Calculated properties

* clean (100)-oriented TiN surface, surface Ti atom (bonded to 5 N, and to O of the adsorbate; level with the adsorbate-free surface's top heavy atom) beside the adsorbed product of the step CoCp(CO)2 → Co(C5H5)(CO)* + CO*, coverage 0.86 per nm²: r2SCAN ΔSCF on r2SCAN+rVV10 geometries (remark: its lab check passed, but had no case like this; its calibration, in a metal, may not carry over; the product may have lower forms) Ti 2p3/2 binding energy (referenced to the Fermi level, calibrated to one measured line) 455.05 eV
* clean (101) face of TiO2 in the anatase structure, surface Ti atom (bonded to 5 O, and to F of the adsorbate; 0.7 Å below the adsorbate-free surface's top heavy atom; one of 2 alike) beside intact adsorbed SiF4, coverage 0.86 per nm²: HSE06 ΔSCF on r2SCAN+rVV10 geometries (remark: its lab check passed, but had no case like this; its calibration, in a metal, may not carry over; at best metastable, as a reacted form is lower; less sure for a transition metal in a compound) Ti 2p3/2 core ionization energy (relative to the vacuum level of the surface with no adsorbate, calibrated using one experimental peak) 463.72 eV
* a-ZrO2 between two TiN(001) contacts (5.2 extra O/nm²), Ti atom (bonded to 5 N at 2.00 to 2.16 Å and 1 F at 2.10 Å; bonded to the added F; in the electrode's outer plane) at F on O's site (1.9 Å into the amorphous ZrO2 from the electrode's outer plane) in a stack: PBEsol ΔSCF on r2SCAN geometries (remark: atoms' shifts narrowly missed their lab check; one small model of the interface) Ti 2p3/2 BE (vs. EF, calibrated to one measured line) 455.92 eV, ΔBE of Ti 2p (reference: mean line inside the electrode, defect absent) 0.39 eV, initial-state contribution to the Ti 2p core-level shift relative to the mean line position inside the electrode without the defect 0.42 eV, Ti 2p BE shift due to core-hole screening, relative to the mean line inside the electrode with the defect absent -0.03 eV